DFT results

| Compound | Symmetry | Case | Method | Remark | QTAIM charge of the Rh atom with the defect in the 0 charge state [e] |
|---|---|---|---|---|---|
| Al8SbAs7 | F-43m, No. 216 | Rh(Al), ordered alloy, 16e site, first shell of 3 As and 1 Sb atoms, mean neighbour distance 2.49 Å | DFT (r2SCAN) | this charge state isn't settled | -0.19 |